Simulation summary

1. the Σ3 (110) twist grain boundary in bcc Mo, pulled along its normal at 0 K with the lateral lattice held, 39-site bicrystal 2.7 Å across at its narrowest with boundaries 15 Å apart, 450 eV cutoff, strain counted from the clean bicrystal's length: r2SCAN distance between the Mo-Mo neighbours that the load stretches most (at the highest stress) 3.21 Å, radius of the largest void, to the nearest nucleus (at the highest stress) 2.1 Å, largest lateral slip between neighbouring atoms (at the highest stress) 0.1 Å